Simulation summary

Task: estimate the rev-vdW-DF2 result for S [No. 152].
Answer: average electron effective mass 1.34 m_e

Q: What does rVV10 give for Sn2Ge2TeS5 [P21]?
A: The average electron effective mass is 0.90 m_e.

Task: estimate the DFT (r2SCAN) result for In2AlGaO6 [Cm].
Answer: average electron effective mass 0.26 m_e

Q: What does PBE+D3 give for Al2GaPAs2 [No. 1] (remark: doubtful)?
A: The average electron effective mass is 0.33 m_e.

Task: estimate the optB88-vdW result for HfSSe [No. 12].
Answer: average electron effective mass 0.57 m_e

Task: estimate the DFT (PBEsol) result for ordered Ga0.8Al0.2As0.2P0.6Sb0.2 [No. 8] (remark: doubtful).
Answer: average electron effective mass 0.29 m_e

Q: What does PW91 give for Cd8TeSe7 [P3m1]?
A: The average electron effective mass is 0.05 m_e.

Task: estimate the DFT (r2SCAN) result for LiAgI2O6 [P3].
Answer: average electron effective mass 1.14 m_e

Q: What does DFT (PBEsol) give for Cs2PtClF5 [No. 107]?
A: The average electron effective mass is 1.79 m_e.

Q: What does PW91 give for K4AgAuBi2 [C2/m]?
A: The average electron effective mass is 0.20 m_e.

Q: What does non-SCC DFTB+LJ (tight binding) give for a 2D slab of 3R-MoS2 (2-layer stack)?
A: The average electron effective mass is 0.60 m_e.

Q: What does DFT (r2SCAN) give for ordered Hf0.5Zr0.5Si0.5Ge0.5O4 [No. 82]?
A: The average electron effective mass is 2.35 m_e.

Task: estimate the DFT (r2SCAN) result for Cs3TlSn2Cl12 [P-4m2].
Answer: average electron effective mass 0.58 m_e

Q: What does optB86b-vdW give for a 2D slab of 1T-HfS2 (2-layer stack)?
A: The average electron effective mass is 0.43 m_e.

Q: What does DFT (LDA) give for a 2D slab of anti-litharge CuI (2-layer stack)?
A: The average electron effective mass is 0.27 m_e.

Task: estimate the DFT (r2SCAN) result for SnSi5 [No. 156] (remark: doubtful: the gap is so narrow that the bands may be inverted).
Answer: average electron effective mass 0.29 m_e